Calculated properties

PET-OMat-S (machine-learned potential) gives In2AgNi2Pd [#65] a mean atomic volume of 18.4 Å³/atom.
DFT (PBEsol) predicts that W2HfTa [#225] has a mean atomic volume of 17.1 Å³/atom.
MACE-MPA-0 (machine-learned potential) predicts that MnCuSrGe2 [#119] (remark: without LO-TO splitting) has a highest Γ-point phonon frequency of 202 cm⁻¹.
r²SCAN+rVV10 predicts that SnZrS4 [#12] (remark: doubtful: it includes the strain energy of another functional's geometry) has a formation energy per atom of -1.16 eV per atom.
PET-MAD-S 1.6+D3(BJ) (machine-learned potential) predicts that IrLi2AgH6 [#164] (-1% biaxial strain in the (0001) plane) has a mean atomic volume of 9.8 Å³/atom.
HSE06 hybrid DFT gives hexagonal VB2 a DOS within ~0.2 eV of EF of 0.300 states/eV per atom, an average vF of 6.261 10⁵ m/s, an arithmetic mean of the Voigt and Reuss shear moduli of 273.3 GPa, an E_VRH of 635.5 GPa, a C11 of 759.9 GPa and a C12 of 127.6 GPa. As measured, it has a Young's modulus of 510 GPa.
MACE-MPA-0 (machine-learned potential) gives HgCu3Au4 [#139] (remark: without LO-TO splitting) a highest Γ-point phonon frequency of 179 cm⁻¹.
PBEsol+DMFT predicts that FeLaSi [#129] (-1.5% biaxial strain in the (100) plane) has a long-time d-shell moment in the paramagnet (maximum over sites) of 0.283 μB, a largest instantaneous d-electron local moment of 1.719 μB and a m*/m_band of 1.240.
MACE-MPA-0 (machine-learned potential) gives Ti2TaNbNi2Al10 [I4/mmm] a mean atomic volume of 15.1 Å³/atom.
HSE06+D3(BJ) predicts that C12H8AuN5O3 [C2] (+0.75% biaxial strain in the (001) plane) has a me* of 3.37 m0.
rVV10 gives Lu2CCl2 [#164] (on the lattice of Sc2CCl2) a me* of 0.31 m0.
r2SCAN meta-GGA gives TaTiScO6 [#163] (remark: doubtful) a me* of 1.91 m0.
rev-vdW-DF2 predicts that ZrVW [Imma] (-1.2% uniaxial strain along [001]) has a DOS within ~0.2 eV of EF of 1.155 states/eV per atom.
HISS gives TiCaH5 [#74] a magnetization M of 0.14 μB per atom.
PET-OMat-S (machine-learned potential) predicts that WTi5C2 [#6] has a formation energy per atom of -0.41 eV per atom.
r2SCAN meta-GGA predicts that Be2Ge2P3Bi [#5] has a ρ_calc of 4.907 g cm⁻³, an avg. NN distance rNN of 2.257 Å, an a of 12.07 Å, a b-axis lattice constant of 5.389 Å, a c-axis length of 5.410 Å and a cell angle beta (conventional cell) of 116.5 deg.